Task: estimate the r2SCAN with HSE06 band edges result for vanadium incorporated on the tin sublattice in Cd2SnGeP4 in No. 82.
Answer: number of unpaired electrons in the +1 charge state 0.00, number of unpaired electrons in the 0 charge state 1 and number of unpaired electrons in the -1 charge state 2

Q: What does r2SCAN with HSE06 band edges give for carbon incorporated on the oxygen sublattice (C_O) in zircon-type calcium chromate (remark: further charges may be stable)?
A: The number of unpaired electrons in the +4 charge state is 0.00, the number of unpaired electrons in the +2 charge state is 0.00 and the number of unpaired electrons in the +1 charge state is 1.